1. the first transition state in the aqueous cleavage of the Ga-As bond of Ga(OH)2(H2O)-AsH2 (a cluster model of GaAs) by water, 3 further explicit waters, in pure water, hydrolysis; at this point: H transfer: ωB97M-V/SMD//B3LYP-D4 Wiberg bond order (WBO) of the gallium–arsenic bond to the leaving group 0.76, charge of the central Ga in Knizia's intrinsic atomic orbital scheme 1.15 e, charge of the departing As atom in the intrinsic atomic orbital basis 0.08 e
2. first intermediate in H3PO4-induced Ga–As bond rupture in water for a Ga(OH)2(H2O)–AsH2 cluster representing GaAs, 4 further explicit waters, etchant at 1 mol/L, a path on which the metal first binds the new group; at this point: with the bond whole and a new group other than water on the metal: ωB97M-V/SMD//B3LYP-D4 Wiberg bond order (WBO) of the gallium–arsenic bond to the leaving group 1, charge of the central Ga in Knizia's intrinsic atomic orbital scheme 1.06 e, charge of the departing As atom in the intrinsic atomic orbital basis -0.10 e